Relaxed structures from a DFT study of SiH3Cl adsorbed on Si-terminated tetragonal MoSi2(112) precovered with 3.6 (Cp) per nm²

They can include metastable forms and reference structures, such as a clean host or a free molecule. Learned potentials proposed many of the starting structures, and made any amorphous part.

A slab (C30H30Mo32Si80), relaxed in rev-vdW-DF2 with the first 64 atoms held:
172
Lattice="12.8556 0 0 -0.0108 12.8556 0 0 0 30" pbc="T T F"
Si 0.033 0.033 6
Si 6.461 0.033 6
Si 3.244 3.247 6
Si 9.672 3.247 6
Si 0.028 6.461 6
Si 6.456 6.461 6
Si 3.239 9.675 6
Si 9.667 9.675 6
Si 4.03 0.817 6.673
Si 10.458 0.817 6.673
Si 0.814 4.031 6.673
Si 7.242 4.031 6.673
Si 4.025 7.245 6.673
Si 10.453 7.245 6.673
Si 0.808 10.459 6.673
Si 7.236 10.459 6.673
Mo 1.63 1.631 7.321
Mo 8.058 1.631 7.321
Mo 4.841 4.845 7.321
Mo 11.269 4.845 7.321
Mo 1.624 8.059 7.321
Mo 8.052 8.059 7.321
Mo 4.836 11.273 7.321
Mo 11.263 11.273 7.321
Si 5.657 2.445 7.968
Si 12.085 2.445 7.968
Si 2.44 5.659 7.968
Si 8.868 5.659 7.968
Si 5.652 8.873 7.968
Si 12.079 8.873 7.968
Si 2.435 12.087 7.968
Si 8.863 12.087 7.968
Si 0.015 0.015 8.641
Si 6.443 0.015 8.641
Si 3.226 3.229 8.641
Si 9.654 3.229 8.641
Si 0.01 6.443 8.641
Si 6.438 6.443 8.641
Si 3.221 9.657 8.641
Si 9.649 9.657 8.641
Mo 4.042 0.829 9.289
Mo 10.47 0.829 9.289
Mo 0.826 4.043 9.289
Mo 7.253 4.043 9.289
Mo 4.037 7.257 9.289
Mo 10.465 7.257 9.289
Mo 0.82 10.471 9.289
Mo 7.248 10.471 9.289
Si 1.642 1.643 9.937
Si 8.069 1.643 9.937
Si 4.853 4.857 9.937
Si 11.281 4.857 9.937
Si 1.636 8.071 9.937
Si 8.064 8.071 9.937
Si 4.847 11.285 9.937
Si 11.275 11.285 9.937
Si 5.639 2.427 10.609
Si 12.066 2.427 10.609
Si 2.422 5.641 10.609
Si 8.85 5.641 10.609
Si 5.633 8.855 10.609
Si 12.061 8.855 10.609
Si 2.417 12.069 10.609
Si 8.845 12.069 10.609
Mo 6.443 0.023 11.242
Mo 9.654 3.226 11.245
Mo 6.437 6.451 11.242
Mo 9.649 9.654 11.245
Mo 0.013 0.014 11.262
Mo 3.234 3.227 11.268
Mo 0.008 6.442 11.262
Mo 3.228 9.655 11.268
Si 7.231 4.025 11.836
Si 7.225 10.453 11.836
Si 4.028 0.813 11.865
Si 10.456 0.812 11.861
Si 0.808 4.032 11.871
Si 4.023 7.241 11.865
Si 10.451 7.24 11.861
Si 0.802 10.46 11.871
Si 8.075 1.618 12.736
Si 8.07 8.046 12.736
Si 1.626 1.63 12.751
Si 11.274 4.845 12.763
Si 4.838 4.859 12.759
Si 1.621 8.058 12.75
Si 4.833 11.286 12.759
Si 11.268 11.273 12.764
Mo 12.06 2.418 13.134
Mo 2.412 5.64 13.144
Mo 8.831 5.615 13.131
Mo 12.055 8.846 13.134
Mo 8.825 12.043 13.131
Mo 2.407 12.068 13.144
Mo 5.626 2.409 13.171
Mo 5.62 8.837 13.171
Si 6.46 0.036 13.845
Si 9.707 3.219 13.833
Si 6.455 6.464 13.845
Si 9.703 9.646 13.832
Si 0.037 0.037 13.861
Si 3.235 3.246 13.865
Si 0.032 6.465 13.861
Si 3.23 9.674 13.864
Si 7.253 3.97 14.282
Si 7.248 10.396 14.281
Si 4.013 0.749 14.479
Si 10.434 0.746 14.455
Si 0.8 3.976 14.468
Si 4.006 7.177 14.479
Si 10.431 7.172 14.456
Si 0.796 10.404 14.469
H 8.894 1.024 16.237
H 8.897 7.465 16.24
C 4.279 0.695 16.441
C 9.954 0.729 16.355
C 0.618 4.026 16.408
H 4.822 4.918 16.427
C 4.272 7.124 16.441
C 9.955 7.16 16.356
C 0.616 10.454 16.408
H 4.812 11.344 16.425
H 12.377 4.137 16.484
H 12.375 10.56 16.486
H 9.671 11.326 16.549
H 9.663 4.905 16.554
C 5.136 5.939 16.638
C 5.128 12.363 16.637
H 0.799 1.784 16.721
H 0.811 8.213 16.727
H 3.248 0.638 16.815
H 3.242 7.064 16.816
C 5.109 1.827 16.889
H 4.77 2.86 16.906
C 10.131 5.807 16.948
H 1.19 6.16 16.917
C 5.101 8.258 16.887
H 4.76 9.29 16.902
C 10.131 12.231 16.945
H 1.176 12.593 16.914
C 1.163 2.773 16.989
C 1.168 9.206 16.992
H 10.812 2.7 17.1
C 1.371 5.101 17.088
C 6.362 6.358 17.09
H 10.831 9.125 17.097
C 1.363 11.535 17.087
C 6.354 12.779 17.092
C 10.741 1.622 17.235
C 6.337 7.796 17.246
C 10.751 8.048 17.233
C 6.343 1.361 17.25
H 7.221 5.721 17.3
H 7.212 12.14 17.303
H 7.18 1.968 17.6
H 7.172 8.405 17.593
C 2.139 3.095 17.885
C 2.268 4.54 17.948
C 2.141 9.535 17.889
C 2.261 10.981 17.949
C 10.967 5.906 18.021
C 10.965 12.336 18.018
C 11.351 0.872 18.195
C 11.355 7.294 18.194
H 2.734 2.394 18.469
H 2.74 8.839 18.475
H 2.977 5.074 18.58
H 11.306 5.082 18.649
H 2.967 11.521 18.581
H 11.312 11.515 18.646
H 12.023 1.244 18.968
H 12.033 7.661 18.965
